formula & symmetry & system & theory & remark & result \\
\hline
orthorhombic MgSiN$_{2}$ & Pna2$_{1}$, No. 33 & -0.5% (010) biaxial strain & PBE & - & harmonic mean of the directional hole effective masses 1.422 mₑ; E(ε) − E(0) 0.509 meV/atom; mean in-plane stress (negative in compression) -1.395 GPa \\
Na2HgO2 & I4/mmm & - & PBE & doubtful & harmonic mean of the directional hole effective masses 1.947 mₑ \\
cubic perovskite GaBiO$_{3}$ & - & - & r2SCAN & doubtful & harmonic mean of the directional hole effective masses 1.301 mₑ \\
Hf$_{2}$ZrTiS$_{8}$ (hafnium zirconium titanium sulfide) & P$\bar{4}$2m, No. 111 & external pressure of 5 GPa & GLLB-SC & doubtful & harmonic mean of the directional hole effective masses 1.421 mₑ \\
W$_{3}$MoO$_{12}$ (tungsten molybdenum oxide) & I4mm, No. 107 & -0.8% axial strain in the [001] direction & rev-vdW-DF2 & doubtful & harmonic mean of the directional hole effective masses 1.608 mₑ \\
KLaZr$_{2}$O$_{6}$ (potassium lanthanum zirconium oxide) & P4/mmm, No. 123 & external pressure of 5 GPa & PBEsol & doubtful & harmonic mean of the directional hole effective masses 1.601 mₑ \\
ZnMgGe$_{2}$O$_{6}$ & R3, No. 146 & - & PBEsol & - & harmonic mean of the directional hole effective masses 2.192 mₑ; VRH shear modulus G 80.64 GPa; VRH-averaged elastic modulus E 210.1 GPa; elastic stiffness constant C$_{11}$ 353.9 GPa; elastic stiffness constant C$_{12}$ 147.0 GPa \\
CSiO$_{4}$ & I4$_{1}$md, No. 109 & +1.2% axial strain in the [110] direction & mBJ & - & harmonic mean of the directional hole effective masses 2.748 mₑ \\